Calculated properties

With r2SCAN+rVV10, we obtain for RbYScBr6 (space group P-31c) an electron effective mass for density of states calculations of 6.9 m_e, an effective density of states at the conduction band edge at 300 K of 4.6e+20 cm⁻³, an E(next same-spin CB) − E(lowest CB) of 0.00 eV, a spin splitting between the conduction band edges of 0.20 eV, a mh of 7.9 m_e and a density-of-states mass md* for holes of 4.5 m_e.

Calculations on rhombohedral Br6LiNa2Sn (space group R3) with r2SCAN+rVV10 yield an electron effective mass for density of states calculations of 7.4 m_e, an effective density of states at the conduction band edge at 300 K of 5.1e+20 cm⁻³, an E(next same-spin CB) − E(lowest CB) of 3.25 eV, a mh of 8.6 m_e, a density-of-states mass md* for holes of 13 m_e and an effective density of states in the valence band at 300 K of 1.2e+21 cm⁻³.